With r2SCAN+rVV10, we obtain for orthorhombic PdSi(101)/rhombohedral Ga2O3(0001) (remark: this method failed a lab check: work of separation) a work of separation of 1.15 J/m².

With r2SCAN, we obtain for pretulite (ScPO4) a smallest cell that fits GaN(0001) within 2% of 219 Å² and a strain at the best simple match to GaN(0001) of 4.8 %.

Calculations on the InxGa1−xAs (x = 0.5)/In0.5Al0.375Ga0.125As0.625Sb0.375 interface (substrate: InP(001)) with HSE06 with spin–orbit coupling yield an electron barrier from the first layer into the second of 0.532 eV, a hole barrier from the first layer into the second of -0.254 eV, a calculated first layer's gap of 0.652 eV and a calculated second layer's gap of 0.931 eV.

With r2SCAN+rVV10 with HSE06 band edges, we obtain for the monoclinic Cu2SiSe3(010)/tetragonal AlGaAs2(112) [zincblende (110)] heterointerface a valence offset (film less substrate) of 0.300 eV and a conduction offset (film less substrate) of -0.0371 eV.